{"compound": "orthorhombic HfTi2O", "space_group": "Cmmm, #65", "method": "SOGGA", "remark": "doubtful: it includes the strain energy of another functional's geometry", "formation energy per atom [eV atom⁻¹]": -1.52}
{"compound": "NaTlFe2S4", "space_group": "Cm", "method": "AM05", "remark": "not the ground state; doubtful: it includes the strain energy of another functional's geometry", "formation energy per atom [eV atom⁻¹]": -0.46}
{"compound": "monoclinic Sr2ScSbO6", "space_group": "C2/m, #12", "method": "GGA-PBEsol", "formation energy per atom [eV atom⁻¹]": -2.82}
{"compound": "Ta4W4TiRu", "space_group": "P-1", "method": "HSE", "formation energy per atom [eV atom⁻¹]": -0.14}
{"compound": "trigonal Pt3Au2", "space_group": "P-3m1, #164", "method": "GGA-PBEsol", "formation energy per atom [eV atom⁻¹]": 0.05}
{"compound": "rhombohedral Ca2Pd3Zn", "space_group": "R-3m, #166", "method": "r2SCAN+SOC", "formation energy per atom [eV atom⁻¹]": -0.73}
{"compound": "monoclinic ordered Cs0.5Rb2.5CO3F", "space_group": "Pm, #6", "method": "DFT-LDA", "remark": "doubtful: it includes the strain energy of another functional's geometry", "formation energy per atom [eV atom⁻¹]": -2.21}
{"compound": "cubic Rb3SeF", "space_group": "Pm-3m, #221", "method": "DFT-LDA", "formation energy per atom [eV atom⁻¹]": -1.80}
{"compound": "Nb2RuCu", "space_group": "Cmmm", "method": "HSE", "formation energy per atom [eV atom⁻¹]": -0.10}
{"compound": "trigonal ordered Si0.5Ge0.5", "space_group": "P-3m1, #164", "method": "PET-OMAD-S (machine-learned potential)", "formation energy per atom [eV atom⁻¹]": 0.02}
{"compound": "triclinic PSe2S3F", "space_group": "P1, #1", "method": "PET-MAD-S 1.6+D3(BJ) (machine-learned potential)", "formation energy per atom [eV atom⁻¹]": -0.45}
{"compound": "monoclinic Hf2TiS2Se4", "space_group": "C2/m, #12", "method": "r2SCAN+rVV10", "remark": "doubtful: it includes the strain energy of another functional's geometry", "formation energy per atom [eV atom⁻¹]": -1.57}
{"compound": "orthorhombic YZn3Ru2", "space_group": "Cmmm, #65", "method": "PET-OMat-S (machine-learned potential)", "formation energy per atom [eV atom⁻¹]": -0.19}
{"compound": "trigonal GeSi2", "space_group": "P3m1, #156", "method": "PET-OMat-S (machine-learned potential)", "formation energy per atom [eV atom⁻¹]": 0.02}
{"compound": "monoclinic Sr3MgCo2O6", "space_group": "C2, #5", "method": "HSE", "remark": "not the ground state", "formation energy per atom [eV atom⁻¹]": -2.31}
{"compound": "monoclinic Cs2PuBrCl5", "space_group": "Cm, #8", "method": "r²SCAN", "remark": "doubtful: it includes the strain energy of another functional's geometry", "formation energy per atom [eV atom⁻¹]": -2.23}
{"compound": "Nb2Ni3Co", "space_group": "R-3m", "method": "r2SCAN-L", "remark": "doubtful: it includes the strain energy of another functional's geometry", "formation energy per atom [eV atom⁻¹]": -0.15}
{"compound": "rhombohedral Sc2SiTe", "space_group": "R-3m, #166", "method": "HSE", "formation energy per atom [eV atom⁻¹]": -1.10}
{"compound": "orthorhombic Ba2In6BiSb", "space_group": "Amm2, #38", "method": "r²SCAN", "formation energy per atom [eV atom⁻¹]": -0.44}
{"compound": "monoclinic LiGeTaO5", "space_group": "C2/c, #15", "method": "MACE-MPA-0 (machine-learned potential)", "formation energy per atom [eV atom⁻¹]": -2.46}
{"compound": "cubic SrCaAuBi", "space_group": "F-43m, #216", "method": "MACE-MPA-0 (machine-learned potential)", "formation energy per atom [eV atom⁻¹]": -0.84}
{"compound": "cubic ZnCo2Ga", "space_group": "Fm-3m, #225", "method": "SOGGA", "formation energy per atom [eV atom⁻¹]": -0.24}
{"compound": "rhombohedral ordered Ca0.5Sr0.5I0.5Cl1.5", "space_group": "R3m, #160", "method": "revTPSS", "remark": "doubtful: it relaxed to a cell whose proportions differ from the given one's by over 8%", "formation energy per atom [eV atom⁻¹]": -2.31}
{"compound": "rhombohedral Zr2InN", "space_group": "R-3m, #166", "method": "r2SCAN-L", "formation energy per atom [eV atom⁻¹]": -1.13}
{"compound": "tetragonal Rh4ZnGe2", "space_group": "P4/mmm, #123", "method": "r2SCAN+SOC", "remark": "doubtful: it includes the strain energy of another functional's geometry", "formation energy per atom [eV atom⁻¹]": -0.52}
{"compound": "monoclinic Ge2S3", "space_group": "C2/m, #12", "method": "rVV10", "remark": "doubtful: it relaxed to a cell whose proportions differ from the given one's by over 8%", "formation energy per atom [eV atom⁻¹]": -0.33}
{"compound": "monoclinic ordered MgBr0.5I1.5", "space_group": "Pm, #6", "method": "r2SCAN+D3(BJ)", "formation energy per atom [eV atom⁻¹]": -1.57}
{"compound": "rhombohedral Y4PdZn2Al", "space_group": "R-3m, #166", "method": "rVV10", "remark": "doubtful: it includes the strain energy of another functional's geometry", "formation energy per atom [eV atom⁻¹]": -0.52}
{"compound": "tetragonal ordered Hf0.5Ti0.5Sn", "space_group": "P4/mmm, #123", "method": "r²SCAN", "formation energy per atom [eV atom⁻¹]": -0.22}
{"compound": "trigonal MgHg2Zn3O6", "space_group": "P3m1, #156", "method": "r2SCAN+D3(BJ)-ATM", "formation energy per atom [eV atom⁻¹]": -1.34}
{"compound": "tetragonal ordered WGe0.5Si1.5", "space_group": "P4/nmm, #129", "method": "GGA-PBEsol", "formation energy per atom [eV atom⁻¹]": -0.33}
{"compound": "orthorhombic Hf2TiN3", "space_group": "Immm, #71", "method": "DFT-LDA", "remark": "doubtful: it includes the strain energy of another functional's geometry", "formation energy per atom [eV atom⁻¹]": -2.17}